Within r2SCAN, Mn impurity in tantalum mononitride in P-6m2, no. 187 (chemical potentials bounded by the elemental phases or spontaneous vacancy formation, competing compounds not considered) (remark: this method missed its lab check) is found to have an equilibrium activation energy of diffusion by N vacancies, from its most stable site (Ta-rich) of 9.58 eV and an equilibrium activation energy of diffusion by N vacancies, from its most stable site (N-rich) of 17.54 eV.